DFT results

When BiScSe (space group Pnma) is calculated with DFT-r2SCAN, the rigidity modulus is 20 GPa and the elastic modulus is 51 GPa.
When tetragonal Pd19Mn (space group P4/mmm, #123) is calculated with DFT-r2SCAN, the rigidity modulus is 57 GPa and the elastic modulus is 156 GPa.
When trigonal V2Sc4O9 (space group P-3c1, #165) is calculated with DFT-r2SCAN, the rigidity modulus is 88 GPa and the elastic modulus is 229 GPa.
When triclinic Fe8Ba8O21 (space group P1, #1) is calculated with r2SCAN+U, the rigidity modulus is 51 GPa and the elastic modulus is 131 GPa.